First-principles data

Pd₃Se (Cmcm) | PBEsol | N(E) within ~0.4 eV of EF 0.619 states/eV per atom
Cu₂Ti₃ (I4/mmm), (110) face, slab thickness = 4.3 Å | HISS | computed VBM–CBM gap 0.00 eV
Ti₃Hf₄CN₆ (R3m), molybdenum-for-hafnium substitution (site 4 of 4), Mo doping level: 25% | HSE06 | N(E) within ~0.4 eV of EF 0.305 states/eV per atom
GaAuTe₂ (I4̄2d), neutral gold vacancy, 32-atom host supercell, chemical potentials taken from the elemental phases | AM05 (remark: doubtful: it includes the strain energy of another functional's geometry) | formation energy E_f -0.37 eV